{"compound": "amorphous InGaZnO4", "system": "Ga atom (bonded to 4 O; 2.61 Å from the defect) at interstitial H (charge -1; as H on metal; nearest metals In at 1.9 Å, In at 2.2 Å, Ga at 2.6 Å, Ga at 2.6 Å and Zn at 2.8 Å)", "method": "r2SCAN meta-GGA", "remark": "not checked against measurements; a learned potential made the glass; usually not the lowest form at this charge; without the cell's charged background, about 0.2 eV higher per unit of positive charge; with the core hole its sign may differ", "initial-state Ga 1s core-level shift (CLS) from the mean Ga binding energy in the defect-free film [eV]": 0.37, "initial-state Ga 1s core-level shift (CLS) from the same atom's binding energy in the pristine structure [eV]": 0.06}